First-principles data

Crystal; Space group; Case; Functional; Remark; Result
L12 YPd3; Pm-3m; (111) surface, 7.0 Å film; MS1; -; electron work function 4.03 eV
HfNb2Sn; P21/m; (010) surface, 7.2 Å film; DFT-HSE06; -; calculated band gap Eg 0.00 eV
Mn3AgN; P-4m2; V(N) (q = 0), 30-atom cell, from the pure elements; DFT-HSE06; doubtful: it includes the strain energy of another functional's geometry; energy of formation 0.82 eV
Sr2AgGa; P21/m; Na substituting for Sr (next to 4 Ag and 3 Ga), 1 in 16; SG4; doubtful: it includes the strain energy of another functional's geometry; energy of substitution 0.68 eV
La4PSe3; I4/mmm; -; HSE12s; -; mean density of states in a window of roughly ±0.4 eV centred on EF 0.386 states/eV per atom
Fe8Co2Ni5Pt; C2/m; far pair; MACE-MPA-0 (machine-learned potential); doubtful: the cell, or its vacuum, may be too small for this result; energy of the pair relative to the two isolated defects -0.048 eV
NaBeP (100) surface; P4/nmm; 5.6 Å film; N12-SX; -; electron affinity χ 2.60 eV
Fr4OCl2 (100) surface; I4/mmm; 14.5 Å film; r²SCAN+D4; -; electron affinity χ 1.37 eV
GaAlB2N4; P3m1; -; PBEsol+D3(BJ); doubtful: it includes the strain energy of another functional's geometry; formation energy from the elements -0.80 eV per atom
Y6Si2AsTe3; P-1; V(Y) (q = 0) (next to 3 Si and 3 Te), 36-atom cell; DFT-r2SCAN; -; "average outward relaxation of the first-neighbor shell around the defect 0.019 angstrom; largest displacement of a host atom 0.057 angstrom"
CrB-type nickel monoboride; -; Se(B), 1 in 12; DFT-r2SCAN; -; energy of substitution 4.54 eV
G-phase Ti6Ni7Al16; -; V(Al) (q = 0) (12-fold site), 29-atom cell, from the pure elements; DFT-HSE06; doubtful: it includes the strain energy of another functional's geometry; energy of formation 2.42 eV
NiAu2Zn; -; film, in (110) orientation,, about 8 Å thick, with Cu for the outermost Au; DFT-PBEsol; -; electron work function 4.53 eV
Y4Ni3PdAs4; Pmm2; -; SevenNet-l3i5 (machine-learned potential); -; formation energy from the elements -1.10 eV per atom
CsMnVCl6; P312; (11-20) surface, 6.3 Å film; DFT-PBEsol; -; ionisation energy 5.38 eV
Sc2ZnN (001) surface; Cmcm; 13.3 Å film; DFT-PBEsol; -; mean density of states in a window of roughly ±0.2 eV centred on EF 0.691 states/eV per atom
Sc4IrCu2Zn (10-10) surface; R-3m; 5.3 Å film; DFT-PBEsol; -; electron work function 3.45 eV
MnP-type palladium monosilicide; Pnma; Ge(Pd), 1 in 16; DFT-HSE06; -; mean density of states in a window of roughly ±0.4 eV centred on EF 0.259 states/eV per atom
HfZrAg (110) surface; I4mm; 6.8 Å film; DFT-r2SCAN; -; mean density of states in a window of roughly ±0.2 eV centred on EF 1.431 states/eV per atom
MnNiZn4Cd2; P4/mmm; -; DFT-PBEsol; -; "mass density 8.592 g/cc; average nearest-neighbour interatomic distance 2.705 angstrom; a-axis length 5.490 angstrom; unit cell dimension c 3.847 angstrom; mean nearest-neighbour (NN) distance of zinc for a coordination number of 12 2.737 angstrom; mean nearest-neighbour (NN) distance of cadmium for a coordination number of 12 2.737 angstrom"
WPt4Cu3 (100) surface; I4/mmm; 5.8 Å film; EAM (force field); -; surface energy γ 2.35 J m⁻²
PdSe6Br2; P-1; Cl(Br), 1 in 6; TM; -; "calculated widest gap in the density of states around EF 0.941 eV; calculated HOMO-LUMO gap 0.941 eV"
Mo2Zn (10-10) surface; P-3m1; 11.5 Å film; DFT-PBEsol; -; electron work function 4.00 eV
Mg5AgZn2; I4/mcm; Cd(Zn), 25% Cd; DFT-r2SCAN; doubtful: the k-mesh, or the interpolation on it, may be too coarse; "a-axis length 7.146 angstrom; unit cell dimension c 12.43 angstrom"
La2Pd3AgGe4; P-4m2; Ge(Pd) (q = 0) (5-fold site), 30-atom cell, from the pure elements; r²SCAN+SOC; doubtful: it includes the strain energy of another functional's geometry; energy of formation 1.06 eV
Y3PtGa3Sn2; P-62m; (10-10) surface, 6.3 Å film; optB88-vdW; doubtful; electron work function 3.57 eV
KLiS (11-20) surface; P6_3/mmc; 8.3 Å film; r²SCAN+D3(BJ)-ATM; -; ionisation energy 4.34 eV
Mg2Ir2Al (010) surface; Immm; 11.1 Å film; DFT-PBEsol; -; surface energy γ 2.25 J m⁻²
LiTlCl4; C2/m; nanosheet, 2 layers; HISS; -; me* 0.54 m_e
NbFeNiGa; I-4m2; (100) surface, 3.8 Å film; mBEEF; -; electron work function 4.03 eV
Mg2Au4AgAl; R-3m; -; DFT-r2SCAN; -; "a-axis length 4.573 angstrom; unit cell dimension c 22.57 angstrom; mass density 11.84 g/cc; average nearest-neighbour interatomic distance 2.714 angstrom; minimum interatomic distance 2.634 angstrom"
Ir2Si; Pnma; (010) surface, 4.0 Å film; DFT-PBEsol; -; surface energy γ 2.55 J m⁻²